Calculated properties

## lithium lead phosphide LiPbP (#131)
PET-MAD-S 1.6 (machine-learned potential) results
energy of formation: -0.19 eV per atom

## indium gallium aluminum antimonide InGaAlSb3 (#8)
DFT-PBE results
energy of formation: -0.13 eV per atom